Sc2Zr2MoTc7 in R3m was studied in anisotropic Eliashberg theory in r2SCAN, where its anisotropic Migdal–Eliashberg critical temperature Tc calculated with r²SCAN equals 14.2 K. Within r2SCAN+rVV10, Na₂LiGa₃I₁₂ in P2₁/c is found to have a theoretical density of 4.32 g/cc, an energy relative to competing phases of 1 meV per atom and a cohesive energy of the solid of 2.55 eV per atom. Sr2HgAs2 in Pmmn was studied in r2SCAN+rVV10, where its calculated Kane energy EP of the lowest direct interband transition equals 0.00 eV. LiAgF₄ in C2/c was studied in HSE06, of the electrons alone, at long wavelengths, where its n_max − n_min equals 0.138 and its real part of the refractive index equals 1.578. Ca3Ga2TiO8 in Pc was studied in r²SCAN, where its net magnetization equals 0.00 μB per atom. Li₂Th(CN₂)₃ in P6₃/mcm was studied in DD-r2SCANH with spin-orbit coupling, where its calculated energy gap equals 5.40 eV. Within r2SCAN+rVV10, NaInTe₂ in R3̄m (remark: without LO-TO splitting) is found to have a highest phonon wavenumber at q = 0 (without LO–TO splitting) of 171 cm⁻¹. Within r²SCAN, CaMgAl in Imma is found to have a formation energy of -0.21 eV per atom. Nb₂ReOs in Fm3̄m was studied in anisotropic Eliashberg theory in PBEsol, where its Tc obtained by solving the anisotropic Eliashberg equations equals 11.4 K. Within r2SCAN with independent particles and G0W0's gap, AsO2 in Pnma is found to have an IPA optical dielectric constant of 3.14, an Abbe's number of 53.2, a polarization anisotropy of the absorption onset of 0.15 eV and an abs. coeff. (230 nm) of 0.00 per μm. ScGeH in Cmcm was studied in r²SCAN, where its electron-phonon-coupling-weighted log-average phonon energy equals 25.2 meV, its defect-free London length λL with the r2SCAN functional equals 65 nm, its clean-limit coherence length (r2SCAN) equals 1104 nm and its r2SCAN product λ⟨ω²⟩ of EPC constant and mean square phonon frequency equals 939 meV². ScPdZn in P6̄2m was studied in r²SCAN, where its net magnetization equals 0.00 μB per atom. Within HSE06, K2Mg(CO3)2 in R-3m is found to have a static εr of 6.7. CaCS₃ in R3̄c was studied in HSE06, where its high-frequency dielectric constant ε∞ equals 4.21, its frequency of the lowest Γ-point optical mode equals -55 cm⁻¹ and its top of the phonon spectrum at Γ with the LO–TO correction applied equals 981 cm⁻¹. Within r²SCAN, Y₂Be₃Si₆O₁₈ in P6/mcc is found to have a formation energy of -3.18 eV per atom. ordered Mg₀.₇₅Zn₀.₂₅O in Pmn2₁ was studied in r²SCAN, where its net magnetization equals 0.00 μB per atom.